Crystal; Space group; System; Method; Remark; Largest shift of a host atom [Å]
Bi2Pt2HfMg; Fdd2, No. 43; neutral Hf self-interstitial (Hf_i), 24-atom cell; r²SCAN; -; 0.238
CuAgO2; P6_3/mmc, No. 194; neutral H at an interstitial site (H_i), 32-atom cell; r²SCAN; -; 0.556
Ga3Cu2Zr2; P2_1/m, No. 11; neutral Zr self-interstitial (Zr_i), 28-atom cell; r²SCAN; -; 1.703
CoRb2Se2; Ibam, No. 72; neutral Co self-interstitial (Co_i), 30-atom cell; r²SCAN; not the ground state; 1.068
Ca6Ag16N; Im-3m; neutral Ag interstitial, 46-atom cell; r²SCAN; -; 1.215
MgLa2Sn8; P4/mmm; neutral H interstitial, 33-atom cell; r²SCAN; doubtful: the cells may differ in a second way, such as a distortion that only some of them made, so their differences needn't come from the stated change; 0.521
ordered Mg0.5Cd0.5S; R3m, No. 160; neutral Mg self-interstitial (Mg_i), 32-atom cell; r²SCAN; -; 2.938
WK3O3F3; R3, No. 146; neutral vacant O site (Va_O), 30-atom cell; r²SCAN; doubtful: a reported test of magnetic order or of stability may not show what is said of it; 0.833